DFT results

formula  space group  theory  result
monoclinic Ba8N2S  C2/m  r2SCAN+rVV10  bulk modulus K 9 GPa
triclinic C20H12FIO2S  P-1  r2SCAN+rVV10  3p orbital population per S atom (occupied states) 2.7; DOS-weighted average of E − E_VBM over occupied S 3p states -5.56 eV; 5p orbital population per I atom (occupied states) 5.0; DOS-weighted average of E − E_VBM over occupied I 5p states -1.73 eV; 2p orbital population per F atom (occupied states) 5.2; DOS-weighted average of E − E_VBM over occupied F 2p states -6.14 eV
tetragonal Ra2CuPoO6  I4/mmm  r2SCAN meta-GGA  theoretical bandgap 0.13 eV
orthorhombic Rb3OsO5  Cmcm  r2SCAN meta-GGA  hole effective mass along [100] 18 m_e; effective hole mass along the crystallographic c axis 20 m_e
monoclinic Na3Mn2PuSe6  C2/m  r2SCAN meta-GGA  magnetization 0.54 T; spin polarisation at the Fermi level 100 %
Zr2NiZn16  R3m  r2SCAN meta-GGA  density of states at the Fermi level 0.29 per eV per atom
tetragonal PtInGe  P4/nmm  r2SCAN meta-GGA  atomic volume 19.9 Å^3/atom
monoclinic Y6C2TeSe3  C2/m  r2SCAN meta-GGA  average Bader charge of Y 1.77 e; average Bader charge of C -2.39 e; average Bader charge of Te -1.40 e; average Bader charge of Se -1.48 e